Task: estimate the PBE+D3(BJ) result for a two-dimensional crystal of WV2MoO10 (P-4) (1 layer).
Answer: calculated band gap 0.29 eV

Q: What does r²SCAN give for gallium substituting for lead (GaPb) in PbF2 (plumbous fluoride) (Immm) (under +1.6% of biaxial strain in the (110) plane, 1 in 8)?
A: The calculated widest gap near the Fermi level is 2.338 eV and the calculated gap between filled and empty levels is 1.240 eV.
Experiment gives undoped PbF2 (CaF2 type, Fm-3m) a band gap of 5.0 eV (approximate).